{"compound": "TiAl3", "space_group": "I4/mmm", "system": "Sb on Al's site, the lowest of the inequivalent sites", "method": "r2SCAN", "Bader charge of Sb [e]": -1.73, "magnetic moment of Sb [μB]": 0, "relaxation volume [Å³]": 6.2, "shortest Sb-Al distance [Å]": 2.80, "shortest Sb-Ti distance [Å]": 2.86}
{"compound": "Sb at an W site in a-W50Si20N30", "system": "mean of the per-site values", "method": "r2SCAN", "remark": "a learned potential made the glass", "Bader charge of Sb [e]": 0.29, "Bader volume of Sb [Å³]": 19.7, "magnetic moment of Sb [μB]": 0, "distance from Sb to its nearest atom [Å]": 2.41}
{"compound": "titanium aluminum nitride TiAlN2", "space_group": "#141", "system": "Sb(i) migration, ordered alloy", "method": "r2SCAN", "Bader charge of Sb (in the lowest state) [e]": -1.54, "magnetic moment of Sb (in the lowest state) [μB]": 0, "relaxation volume (in the lowest state) [Å³]": 35.4, "shortest Sb-Al distance (in the lowest state) [Å]": 2.34, "shortest Sb-Ti distance (in the lowest state) [Å]": 2.38, "shortest Sb-N distance (in the lowest state) [Å]": 2.88}
{"compound": "molybdenum hemicarbide (Mo2C)", "space_group": "#60", "system": "Sb(i) migration, setting with a shortest and b longest", "method": "r2SCAN", "Bader charge of Sb (at the transition state) [e]": 0.06, "magnetic moment of Sb (at the transition state) [μB]": 0, "relaxation volume (at the transition state) [Å³]": 22.8, "shortest Sb-Mo distance (at the transition state) [Å]": 2.40, "shortest Sb-C distance (at the transition state) [Å]": 2.78}
{"compound": "Sb at an Ru site in a-Ru50Zr50", "system": "mean of the per-site values", "method": "r2SCAN", "remark": "a learned potential made the glass", "Bader charge of Sb [e]": -0.90, "Bader volume of Sb [Å³]": 24.2, "magnetic moment of Sb [μB]": 0, "distance from Sb to its nearest atom [Å]": 2.69}